Computed values

Formula & Symmetry & Theory & Lowest zone-center optical phonon frequency (negative if imaginary) [cm⁻¹] \\
\hline
Bi1 Se1 Te1 Tl1 & C2/m, no. 12 & MACE-MPA-0 (machine-learned potential) & 31.86 \\